First-principles data

Ca2Pd3Zn (R-3m), neutral Zn vacancy, 24-atom cell, from the pure elements / rMS-RPBEl / ΔE$_{f}$ 1.88 eV
Ba$_{2}$SiS$_{4}$ (barium thiosilicate) (P2$_{1}$/m), neutral vacant Ba site (8-fold site), vs. pure elements, 28 atoms/cell / MACE-MPA-0 (machine-learned potential) / ΔE$_{f}$ 5.65 eV
ZnGa5O8 (I-4m2), neutral Ga vacancy (4-fold site), 28-atom cell, from the pure elements / SOGGA (remark: doubtful: it includes the strain energy of another functional's geometry) / ΔE$_{f}$ 1.76 eV
BiFeO$_{4}$ (Cmmm), neutral vacant O site (4-fold site), vs. pure elements, 24 atoms/cell / LDA (remark: doubtful: it includes the strain energy of another functional's geometry) / ΔE$_{f}$ 0.69 eV
Al$_{3}$As$_{4}$In$_{4}$Sb$_{3}$ (Cm), neutral antisite Al on the As sublattice (site 2 of 4), vs. pure elements, 42 atoms/cell / r2SCAN+D3(BJ) / ΔE$_{f}$ 2.44 eV
Cd$_{6}$SSe$_{2}$Te$_{3}$ (Pmm2), neutral native Te interstitial, vs. pure elements, 24 atoms/cell / LDA (remark: doubtful: it includes the strain energy of another functional's geometry) / ΔE$_{f}$ 0.94 eV
ZrCuGaS3 (Cmcm), neutral Cu-on-S antisite (3-fold site), 36-atom cell, from the pure elements / r2SCAN / ΔE$_{f}$ 3.51 eV
Sn5Ge5Si6 (P1), neutral Sn-on-Ge antisite (site 1 of 5), 32-atom cell, from the pure elements / SevenNet-l3i5+D3(BJ) (machine-learned potential) / ΔE$_{f}$ 0.22 eV
Al$_{3}$Sc$_{12}$Ti (P4/mmm), neutral native Al interstitial, vs. pure elements, 32 atoms/cell / PET-OMat-S (machine-learned potential) / ΔE$_{f}$ 1.35 eV
AsIn$_{6}$P$_{4}$Sb (P3m1), neutral vacant In site (site 1 of 6), vs. pure elements, 36 atoms/cell / rev-vdW-DF2 (remark: doubtful: it includes the strain energy of another functional's geometry) / ΔE$_{f}$ 3.76 eV
AsBa$_{2}$NZn (P2$_{1}$/m), neutral native As interstitial, vs. pure elements, 30 atoms/cell / PET-OMat-S+D3(BJ) (machine-learned potential) / ΔE$_{f}$ 1.36 eV
AsAu$_{3}$Ba$_{2}$Sn$_{4}$ (P$\bar{4}$m2), neutral antisite As on the Sn sublattice (site 3 of 3), vs. pure elements, 30 atoms/cell / r2SCAN / ΔE$_{f}$ 0.24 eV
Zr2TaC2 (C2/c), neutral Zr vacancy (site 2 of 2), 30-atom cell, from the pure elements / HSE06 (remark: doubtful: it includes the strain energy of another functional's geometry) / ΔE$_{f}$ 5.88 eV
Sc4PdGa3 (Pmm2), neutral Ga vacancy (site 1 of 3), 32-atom cell, from the pure elements / r2SCAN+SOC / ΔE$_{f}$ 2.12 eV
SbTeCl (P3m1), neutral Te interstitial, 27-atom cell, from the pure elements / r2SCAN+D3(BJ) (remark: doubtful) / ΔE$_{f}$ 1.83 eV
MgGa2SnN4 (Pm), neutral Mg-on-Sn antisite, 32-atom cell, from the pure elements / revTPSS (remark: doubtful: it includes the strain energy of another functional's geometry) / ΔE$_{f}$ 1.34 eV